{"compound": "AlN(0001) with 0.75 F per top-layer Al atom", "system": "surface Al atom (bonded to F and 3 N; 1.7 Å below the adsorbate-free surface's top heavy atom; one of 3 alike) beside intact adsorbed acetylacetone (enol), areal coverage of 1.00 per square nanometer", "method": "r²SCAN+rVV10", "remark": "the slab has an unscreened polarization field; a bond of the surface opens", "Al–F bond length [Å]": 1.66, "smallest bond length d(Al–N) [Å]": 1.90, "longest Al–N bond length [Å]": 1.91}